Computed values

formula & functional & mean atomic volume [Å^3/atom] \\
\hline
rhombohedral TaBiBa2O6 & MACE-MPA-0 (machine-learned potential) & 16.3 \\